Simulation summary

Ba₂CaSe₃ (space group P3̄m1) / DFT (LDA) / bulk modulus: 48 GPa